First-principles data

We ran r²SCAN+rVV10 on Ni5Pt6Si(010) surface (space group Cmmm) (17.3-Å-thick slab) and found that its specific surface energy is 2.64 J m⁻².

We ran HSE06 on NiTi(010) surface (space group Pnma) (6.1-Å-thick slab) (remark: doubtful: it includes the strain energy of another functional's geometry) and found that its specific surface energy is 2.44 J m⁻².

We ran optB86b-vdW on Ca2MgN4W(110) surface (space group Pmn21) (9.5-Å-thick slab) (remark: doubtful: it includes the strain energy of another functional's geometry) and found that its specific surface energy is 0.96 J m⁻².

When BiCsRbTl(010) surface (space group Imm2) (15.7-Å-thick slab) is calculated with HSE06 (remark: doubtful: it includes the strain energy of another functional's geometry), the specific surface energy is 0.18 J m⁻².

We ran vdW-DF on the (110) surface plane of KTaO3 (potassium tantalate) (space group C2/c) (7.8-Å-thick slab) (remark: doubtful: it includes the strain energy of another functional's geometry) and found that its specific surface energy is 0.60 J m⁻².

We ran LDA on the (001) surface of GaAlP2 (space group P2/m) (19.4 Å film) (remark: doubtful: it includes the strain energy of another functional's geometry) and found that its specific surface energy is 0.59 J m⁻².

When Rh2Sn(110) surface (space group Pnma) (8.4-Å-thick slab) is calculated with HSE06 (remark: doubtful: it includes the strain energy of another functional's geometry), the specific surface energy is 1.80 J m⁻².

When PtRu(110) surface (space group P4/nmm) (3.8-Å-thick slab) is calculated with HSEsol (remark: doubtful: it includes the strain energy of another functional's geometry), the specific surface energy is 2.86 J m⁻².